Simulation summary

At the r2SCAN+rVV10 level, an m-HfO2 (010) slab in vacuum (P21/c, 6 cation layers) (after adsorption of 2 H2O per 26 Å² on each of the two surfaces) (remark: not checked against measurements) shows an average surface M–O_3c bond length of 2.10 Å, an average Bader charge on surface O atoms bonded to 3 cations of -1.31 e, an average M–OH bond length for surface OH coordinated to 1 cation of 2.10 Å, a mean QTAIM charge of surface OH with 1 nearest-neighbour cation of -0.69 e, a mean surface M–(μ_2-OH) distance of 2.12 Å and a mean net Bader charge of OH bridging 2 cations at the surface of -0.67 e.
According to r2SCAN+rVV10, an m-ZrO2 (110) slab in vacuum (P21/c, 8 cation layers) (after adsorption of 3 H2O per 39 Å² on each of the two surfaces) (remark: not checked against measurements) has an average surface M–O_3c bond length of 2.10 Å, an average Bader charge on surface O atoms bonded to 3 cations of -1.31 e, an average M–OH bond length for surface OH coordinated to 1 cation of 2.12 Å, a mean QTAIM charge of surface OH with 1 nearest-neighbour cation of -0.70 e, a mean surface M–(μ_2-OH) distance of 2.17 Å and a mean net Bader charge of OH bridging 2 cations at the surface of -0.69 e.